Computed values

- regular Si atom (as a self-trapping site) near the interface of SiO2 on Si3N4, 0.8 Å from interface 2 in a-SiO2, coordinated by 1 N and 3 O: r²SCAN (remark: one site in one model; shallow levels aren't counted) stable charge state across the a-Si3N4 band gap 0.00 e